Calculated properties

1. InSe (C2/m), (100)-plane biaxial strain: -0.5%: optPBE-vdW hole effective mass (harmonic mean over directions) 0.297 mₑ, strain energy per atom 0.215 meV atom⁻¹, ⟨σ∥⟩ (tension positive) -0.216 GPa; vs measured: unstrained InSe (γ, R3m): hole mass = 0.73 m_e (in the basal plane, photoluminescence)
2. SnPtS4 (P-4m2): r²SCAN calculated direct band gap 1.828 eV
3. USn3 (Pm-3m): r²SCAN (remark: not the ground state; doubtful) max. atomic spin moment ms 2.464 μ_B, VRH Poisson's ratio 0.288, isotropic aggregate VP 3.243 km/s, polycrystalline shear wave velocity 1.770 km/s, elastic Debye temperature θD 199.5 K; vs measured: Debye temperature = 250 K (powder, Mössbauer lattice temperature at the Sn site, using bare 119Sn mass, 119Sn Mössbauer spectroscopy)
4. PtAuPb2 (P-3m1): LDA average DOS within approximately ±0.2 eV of the Fermi level 0.431 states/eV per atom, average vF 8.772 10⁵ m/s, Hill-averaged shear modulus GH 24.09 GPa, VRH Young's modulus 66.73 GPa, C11 112.3 GPa, C12 82.34 GPa